Calculated properties

TiSe2 in P63mc, -2% biaxial strain in the (0001) plane by r²SCAN+D3(BJ) -> out-of-plane strain ε⊥ for the (0001) orientation 1.089 %
NaBrF2 in R-3m, ε_biax = -1.2% in the (0001) plane by HSE06 -> out-of-plane strain ε⊥ for the (0001) orientation 0.663 %
intermetallic Hf4Al3 in P6/mmm, ε_biax = +3% in the (0001) plane by r2SCAN -> out-of-plane strain ε⊥ for the (0001) orientation -1.532 %
intermetallic CoNi5 in P-62m, ε_biax = -1% in the (0001) plane by PBEsol -> out-of-plane strain ε⊥ for the (0001) orientation 0.677 %
Nb2SiC in P6_3/mmc, ε_biax = -1% in the (0001) plane by r2SCAN -> out-of-plane strain ε⊥ for the (0001) orientation 0.990 %
Cs2NaMnH6 (cesium sodium manganese hydride) in P-3m1, ε_biax = -1.5% in the (0001) plane by PBEsol -> out-of-plane strain ε⊥ for the (0001) orientation -0.029 %
α-trilithium nitride, ε_biax = +1% in the (0001) plane by r2SCAN -> out-of-plane strain ε⊥ for the (0001) orientation -0.088 %
intermetallic EuPd5 in P6/mmm, ε_biax = -0.5% in the (0001) plane by PBEsol -> out-of-plane strain ε⊥ for the (0001) orientation 0.408 %
Ga2Al2B3As7 in R3m, ε_biax = +1.5% in the (0001) plane by HSE06 -> out-of-plane strain ε⊥ for the (0001) orientation -0.555 %
Pb2CaB6O12 in R-3, ε_biax = -2.25% in the (0001) plane by r²SCAN+rVV10 -> out-of-plane strain ε⊥ for the (0001) orientation 1.823 %
Sc5AlGaN7 (scandium aluminum gallium nitride) in R3m, ε_biax = -1% in the (0001) plane by r2SCAN -> out-of-plane strain ε⊥ for the (0001) orientation 0.391 %
intermetallic Hf3Zr3CoBi2 in P-62m, ε_biax = -1% in the (0001) plane by r2SCAN -> out-of-plane strain ε⊥ for the (0001) orientation 0.996 %
Ge8SiC7 in P3m1, ε_biax = +1.6% in the (0001) plane by r²SCAN+rVV10 -> out-of-plane strain ε⊥ for the (0001) orientation -0.189 %
CdGa4Sb4Se in R3m, ε_biax = -1.6% in the (0001) plane by HSE06 -> out-of-plane strain ε⊥ for the (0001) orientation 0.794 %
Ni2Mo3O8 in P63mc, +1% biaxial strain in the (0001) plane by r2SCAN (remark: doubtful: this method may have relaxed the cell to another structure than the given one) -> out-of-plane strain ε⊥ for the (0001) orientation -1.037 %
ordered Hf0.75Zr0.25S1.25Te0.75 in P3m1, ε_biax = +1.6% in the (0001) plane by r²SCAN+D3(BJ) -> out-of-plane strain ε⊥ for the (0001) orientation -0.876 %